CrSnO2 in P63/mmc, no. 194 / DFT-r2SCAN / lattice constant a 3.058 Å / lattice parameter c 13.09 Å
Ag2AlAsS4 in P1, no. 1, substitutional Sn on the As site, 1 in 4 / TASK / total spin moment ms of the cell 0.992 μ_B / largest local magnetic moment (spin contribution) 0.222 μ_B
Sr5Ge3 in I4/mcm, no. 140 / TM (remark: doubtful: the average over energy may be far from the value at the Fermi level itself, and can even change the other way) / electronic density of states near the Fermi level (within about 0.4 eV) 0.594 states/eV per atom
SrMg2CrN4 in Pmn21, O substituting for N (site 1 of 3), 1 in 16 / DFT-PBEsol / substitutional energy -2.54 eV
Li3PTe2Se2 in Pc, no. 7 / PET-OMat-S (machine-learned potential) / atomic volume 26.9 A^3/atom
Sr2Rh2GeSi in P4mm, no. 99, neutral missing Rh atom, 24-atom cell / optB88-vdW / electronic density of states near the Fermi level (within about 0.4 eV) 0.600 states/eV per atom
PbCN2 in Pnma, no. 62, ultrathin sheet, 2 layers / HSE12s / electron affinity χ 2.28 eV
Pb6S4SeTe in Cm, no. 8, neutral Te on the S site (site 2 of 4), 36-atom cell, from the pure elements / DFT (LDA) / E_f 0.65 eV
Hf2VC3 (001) surface in I4/mmm, no. 139, 13.3 Å film / DFT-r2SCAN / average nearest-neighbor distance 2.123 Å / separation of the film's two opposite outermost atomic planes 10.96 Å / shortest interatomic distance 2.069 Å
antifluorite Li2S (110) surface, 8.0 Å film / vdW-DF / ionization energy 5.42 eV
W3ReSe8 in Imm2, no. 44, substitutional S on the Se site (site 4 of 4), 1 in 16 / DFT-r2SCAN (remark: doubtful: it includes the strain energy of another functional's geometry) / substitutional energy -0.56 eV
KLiSO4 in P31c, no. 159, substitutional Cd on the Li site, 1 in 6 / DD-r²SCANH / calculated energy separation between the highest filled and lowest empty states 4.279 eV / total spin moment ms of the cell 1 μ_B / largest local magnetic moment (spin contribution) 0.322 μ_B
Mg5PdCu4 (110) surface in P4/mmm, no. 123, 4.4 Å film / DFT-r2SCAN / surface energy per unit area 1.03 J/m2
Hf3N4 in R-3m, (11-20) surface, 6.8 Å film / DFT-PBEsol / calculated lowest direct bandgap 1.358 eV [expt.: bulk Hf3N4 (cubic Th3P4 type, I-43d): band gap 1.8 eV (nearly direct; spectroscopy combined with theory, soft X-ray spectroscopy)]
WTiMo2Te8 in P-6m2, no. 187, substitutional P on the Te site (site 1 of 4), 1 in 24 / DFT-r2SCAN / electronic density of states near the Fermi level (within about 0.4 eV) 0.274 states/eV per atom
Y4SiAs2Se in I-4m2, (100) surface, 5.7 Å film / DFT-PBEsol / surface energy per unit area 0.78 J/m2
Y2GaSi2 (100) surface in Immm, no. 71, 8.0 Å film / PET-OMAD-S (machine-learned potential) / surface energy per unit area 1.28 J/m2
AuBiO2 (110) surface in P21/m, no. 11, 9.2 Å film / HISS / calculated lowest direct bandgap 2.789 eV
InGaTe2 (101) surface in I4/mcm, no. 140, 10.4 Å film / DFT-HSE06 / calculated lowest direct bandgap 0.789 eV
Y2Au2Sn in P42/mnm / DFT-PBEsol / electronic density of states near the Fermi level (within about 0.4 eV) 0.464 states/eV per atom
Nb8N in P42/mnm, C substituting for N, 1 in 4 / DFT-r2SCAN / electronic density of states near the Fermi level (within about 0.4 eV) 0.897 states/eV per atom
L10 VIr in P4/mmm, Si substituting for Ir, 1 in 16 / r²SCAN+rVV10 / substitutional energy -0.15 eV
ZnBi2F12, substitutional O on the F site (site 2 of 6) in a sheet, 8.33% O / DFT (LDA) / total spin moment ms of the cell 1 μ_B
CaLa4Au5, (110) film, about 10 Å thick ({110} on the underlying cubic axes) / DFT-PBEsol / lattice constant a 5.215 Å / lattice parameter b 18.56 Å / average nearest-neighbor distance 3.033 Å / thickness t measured between outermost atomic centres 8.155 Å